Simulation summary

amorphous Te₀.₄₄Se₀.₃₃Ge₀.₂₃; r²SCAN+rVV10 (remark: a learned potential made the glass); vibrational specific heat (harmonic, T = 500 K): 0.248 J/(g K); vibrational specific heat (harmonic, T = 600 K): 0.249 J/(g K)
amorphous Si46La41Ta13 oxide; hybrid DFT (HSE06) (remark: a learned potential made the glass); calculated energy gap including band tails: 5.645 eV
amorphous AlN, interstitial Cu, mean over sites; hybrid DFT (HSE06) (remark: this method failed its lab check in oxides; a learned potential made the glass); (1+/1-) defect level above the top of the valence band: 2.87 eV; (1+/1-) defect level below the bottom of the conduction band: 0.65 eV
amorphous silicon aluminum zirconium oxynitride (Si₀.₆Al₀.₃₂Zr₀.₀₈O₀.₇₁₈N₀.₇₄₈); r²SCAN+rVV10 (remark: a learned potential made the glass; this method failed its lab check; its conductivities tend to be low); κAF(300 K): 1.17 W/mK; thermal diffusivity D at T = 300 K: 0.545 mm²/s
amorphous B₀.₆₂Si₀.₃₈Ox; r²SCAN with HSE06's shift (remark: a learned potential made the glass); calculated Tauc gap energy ET: 8.036 eV; refractive index at 633 nm: 1.480
amorphous P2O5; r²SCAN+rVV10 (remark: a learned potential made the glass; this method failed its lab check; its conductivities tend to be low); κAF(300 K): 0.565 W/mK; thermal diffusivity D at T = 300 K: 0.309 mm²/s
amorphous silicon aluminum oxynitride (Si₀.₆₄Al₀.₃₆O₀.₆₄₂N₀.₇₈₅); r²SCAN+rVV10 (remark: a learned potential made the glass); vibrational specific heat (harmonic, T = 500 K): 0.976 J/(g K); vibrational specific heat (harmonic, T = 600 K): 1.04 J/(g K)
amorphous titanium-zirconium (50 at.% Ti and 50 at.% Zr); DFT (r2SCAN) (remark: a learned potential made the glass; this method failed its lab check); thermal conductivity (electron + phonon) at 100 K: 2.03 W/mK; thermal conductivity (electron + phonon) at 150 K: 2.86 W/mK; thermal conductivity (electron + phonon) at 200 K: 3.65 W/mK; thermal conductivity (electron + phonon) at 250 K: 4.42 W/mK; thermal conductivity (electron + phonon) at 400 K: 6.76 W/mK; thermal conductivity (electron + phonon) at 500 K: 8.37 W/mK